Simulation summary

| Compound | Symmetry | System | Method | Migration energy for three-dimensional diffusion [eV] |
|---|---|---|---|---|
| Pb4ZrTi3O12 (lead zirconium titanium oxide) | I4mm | O vacancy migration, ion charge: -2, path: the easiest that leads in all three directions | r²SCAN on a learned potential's paths | 1.22 |